First-principles data

[r²SCAN+rVV10//rev-vdW-DF2] reaction Ir(C2H4)2(acac)(g) + 7 HCOOH(g) → Ir(s) + 16 CO(g) + 29/2 H2(g), acac: acetylacetonate (remark: this method missed its lab check, putting depositions too far uphill): ΔE_rxn (electronic) = 21.73 eV, ΔG_rxn (200 °C, each gas at 1 bar) = 3.23 eV, ΔG_rxn (300 °C, each gas at 1 bar) = 0.15 eV, ΔG_rxn (400 °C, each gas at 1 bar) = -2.95 eV
[optB88-vdW//rev-vdW-DF2] reaction Ru(acac)3(g) + 8 O3(g) → Ru(s) + 15 CO2(g) + 21/2 H2(g), acac: acetylacetonate (remark: this method missed its lab check, putting depositions too far uphill): ΔE_rxn (electronic) = -56.49 eV, ΔG_rxn (200 °C, each gas at 1 bar) = -68.22 eV, ΔG_rxn (300 °C, each gas at 1 bar) = -70.31 eV, ΔG_rxn (400 °C, each gas at 1 bar) = -72.40 eV
[r²SCAN+rVV10//rev-vdW-DF2] the reaction Mo(CH2CHCH2)4(g) + 2 CH3CH(CH3)OH(g) → Mo(s) + 2 CH3C(CH3)O(g) + 4 CH3CHCH2(g) (remark: this method missed its lab check, putting depositions too far uphill): ΔE_rxn (electronic) = -0.46 eV, ΔG_rxn (200 °C, each gas at 1 bar) = -3.80 eV, ΔG_rxn (300 °C, each gas at 1 bar) = -4.44 eV, ΔG_rxn (400 °C, each gas at 1 bar) = -5.07 eV
[optB88-vdW//rev-vdW-DF2] reaction Co(iPr-dad)2(g) → Co(s) + 10/3 CH3CHCH2(g) + 4 HCN(g) + 2 CH4(g), iPr-dad: 1,4-diisopropyl-1,4-diazabutadiene (remark: this method missed its lab check, putting depositions too far uphill): ΔE_rxn (electronic) = 6.10 eV, ΔG_rxn (200 °C, each gas at 1 bar) = -1.36 eV, ΔG_rxn (300 °C, each gas at 1 bar) = -2.75 eV, ΔG_rxn (400 °C, each gas at 1 bar) = -4.13 eV
[RPBE//rev-vdW-DF2] reaction Rh(EtCp)(CO)2(g) + 5/4 O2(g) → Rh(s) + cyclo[C(CHCH3)CHCHCHCH](g) + 2 CO2(g) + 1/2 H2O(g) (remark: this method missed its lab check, putting depositions too far uphill): ΔE_rxn (electronic) = -4.90 eV, ΔG_rxn (200 °C, each gas at 1 bar) = -5.65 eV, ΔG_rxn (300 °C, each gas at 1 bar) = -5.81 eV, ΔG_rxn (400 °C, each gas at 1 bar) = -5.96 eV
[rev-vdW-DF2] the reaction TaF5(g) + 13/4 Si3H8(g) → TaSi2(s) + 5/4 SiF4(g) + 13/2 SiH4(g) (remark: this method missed its lab check, putting depositions too far uphill): ΔE_rxn (electronic) = -3.43 eV, ΔG_rxn (200 °C, each gas at 1 bar) = -4.75 eV, ΔG_rxn (300 °C, each gas at 1 bar) = -5.00 eV, ΔG_rxn (400 °C, each gas at 1 bar) = -5.22 eV
[RPBE//rev-vdW-DF2] reaction TaCp(CO)4(g) + 3 Al(CH3)3(g) + 28/11 H2(g) → Al3Ta(s) + CpH(g) + 27/22 C2H4(g) + 4 CO(g) + 72/11 CH4(g) (remark: this method missed its lab check, putting depositions too far uphill): ΔE_rxn (electronic) = -1.21 eV, ΔG_rxn (200 °C, each gas at 1 bar) = -4.20 eV, ΔG_rxn (300 °C, each gas at 1 bar) = -4.87 eV, ΔG_rxn (400 °C, each gas at 1 bar) = -5.50 eV
[rev-vdW-DF2] reaction 27/2 Mo3Si(s) + Mo((CH3)3CN)2(N(CH3)2)2(g) → 7/2 Mo5Si3(s) + Si3N4(s) + 12 Mo2C(s) + 15 H2(g) (remark: this method missed its lab check, putting depositions too far uphill): ΔE_rxn (electronic) = -3.85 eV, ΔG_rxn (200 °C, each gas at 1 bar) = -14.81 eV, ΔG_rxn (300 °C, each gas at 1 bar) = -16.38 eV, ΔG_rxn (400 °C, each gas at 1 bar) = -17.98 eV
[rev-vdW-DF2] the reaction Nb(N(CH3)2)5(g) + Si2Cl6(g) + 1/2 H2(g) → NbSi2(s) + 5 HCN(g) + 5 CH4(g) + 6 HCl(g) (remark: this method missed its lab check, putting depositions too far uphill): ΔE_rxn (electronic) = 9.80 eV, ΔG_rxn (200 °C, each gas at 1 bar) = -0.95 eV, ΔG_rxn (300 °C, each gas at 1 bar) = -2.91 eV, ΔG_rxn (400 °C, each gas at 1 bar) = -4.87 eV
[rev-vdW-DF2] the reaction MoH2Cp2(g) + 7 SiHCl3(g) → MoSi2(s) + 5 SiCl4(g) + 5 C2H2(g) + 4 H2(g) + HCl(g) (remark: this method missed its lab check, putting depositions too far uphill): ΔE_rxn (electronic) = 10.07 eV, ΔG_rxn (200 °C, each gas at 1 bar) = 4.98 eV, ΔG_rxn (300 °C, each gas at 1 bar) = 4.05 eV, ΔG_rxn (400 °C, each gas at 1 bar) = 3.10 eV
[optB88-vdW//rev-vdW-DF2] reaction TiCl4(g) + 2 SiCl4(g) + 6 H2(g) → TiSi2(s) + 12 HCl(g) (remark: this method missed its lab check, putting depositions too far uphill): ΔE_rxn (electronic) = 9.89 eV, ΔG_rxn (200 °C, each gas at 1 bar) = 7.62 eV, ΔG_rxn (300 °C, each gas at 1 bar) = 7.14 eV, ΔG_rxn (400 °C, each gas at 1 bar) = 6.67 eV
[optB88-vdW//rev-vdW-DF2] reaction Ni(iPr-dad)2(g) + Si2H6(g) → NiSi2(s) + 4 CH3C(CH2)NH2(g) + 2 C2H4(g) + H2(g), iPr-dad: 1,4-diisopropyl-1,4-diazabutadiene (remark: this method missed its lab check, putting depositions too far uphill): ΔE_rxn (electronic) = 0.85 eV, ΔG_rxn (200 °C, each gas at 1 bar) = -3.22 eV, ΔG_rxn (300 °C, each gas at 1 bar) = -4.06 eV, ΔG_rxn (400 °C, each gas at 1 bar) = -4.89 eV